compound	system	theory	remark	¹⁷O QCC (C_Q) [MHz]	electric field gradient asymmetry parameter
amorphous InGaZnO4 (a-InGaZnO4)	O atom (bonded to 2 Ga and 1 Zn; 3.94 Å from the defect) at interstitial H (charge -1; as a hydroxyl; nearest metals Ga at 2.4 Å, In at 2.5 Å, In at 2.7 Å, In at 2.9 Å and In at 3.1 Å)	r²SCAN	such values missed their lab check; a learned potential made the glass; metals trap two of the electrons, and in HSE06 such forms are almost never as stable as charge +1; includes a lasting rearrangement of the glass	5.56	0.68